When a vacancy–Sc defect pair (V_O–Sc_Hf) in monoclinic HfO2 (P21/c, #14) (charge 0, spin 1/2, on the O site with 3 Hf at a mean 2.08 Å, about C1 symmetry, nucleus: O with 3 Hf at 2.10 to 2.26 Å and 1 Sc at 2.23 Å, 4.43 Å from the atom with the most spin) is calculated with PBEsol on HSE06 geometries, the a_iso(¹⁷O) is -9.22 MHz, the anisotropic ¹⁷O hyperfine coupling constant b (A∥ = a + 2b) is -3.35 MHz, the ¹⁷O quadrupole coupling constant is 0.98 MHz and the integrated spin magnetization in the atom's Voronoi volume is 0.053 electrons.